{"compound": "Sr₂RhZn", "space_group": "R3m", "method": "GGA-PBEsol", "volume per atom [Å³/atom]": 31.3}
{"compound": "TiSnS2Se2", "space_group": "Imm2", "method": "GGA-PBEsol", "volume per atom [Å³/atom]": 22.8}